Relaxed structures from a DFT study of the gas-phase ligand exchange TaH3I2 + BH3 → TaH4I + BH2I

They can include metastable forms and fragments. Learned potentials proposed many of the starting structures.

The reactants' complex (1 B, 6 H, 2 I and 1 Ta atoms, singlet), relaxed in ωB97X-D3(BJ):
10
pbc="F F F"
Ta 0.042 -0.055 -0.744
H -0.405 0.972 0.897
H -0.576 1.499 -1.161
H 1.186 1.251 -0.691
I -2.164 -0.694 -2.047
I 1.95 -1.3 -2.027
B -0.086 -0.139 1.43
H 1.061 -0.359 0.96
H -0.192 -0.217 2.608
H -0.818 -0.957 0.775
